Simulation summary

We ran PBEsol, Reuss's bound at 300 K on hexagonal N1 Nb2 Si3 Zr3 [P63/mcm] and found that its Reuss-averaged bulk modulus at 300 K (PBEsol) is 184 GPa.
We ran PBEsol, Reuss's bound at 300 K on trigonal Ge1 Ir3 Zn2 [P-3m1] and found that its Reuss-averaged bulk modulus at 300 K (PBEsol) is 235.3 GPa.
We ran PBEsol, Reuss's bound at 300 K on hexagonal Cu1 Si1 Y1 [P63/mmc] and found that its Reuss-averaged bulk modulus at 300 K (PBEsol) is 94 GPa.
When orthorhombic C2 Co1 Th2 Y3 [Pmmm] is calculated with PBEsol, Reuss's bound at 300 K, the Reuss-averaged bulk modulus at 300 K (PBEsol) is 68 GPa.
We ran PBEsol, Reuss's bound at 300 K on cubic Ni2 Pa1 [Fd-3m] and found that its Reuss-averaged bulk modulus at 300 K (PBEsol) is 171.3 GPa.
When Nb4SnB2S [P-6m2] is calculated with PBEsol, Reuss's bound at 300 K, the Reuss-averaged bulk modulus at 300 K (PBEsol) is 173 GPa.
We ran PBEsol, Reuss's bound at 300 K on rhombohedral Ba1 C6 [R-3m] and found that its Reuss-averaged bulk modulus at 300 K (PBEsol) is 104 GPa.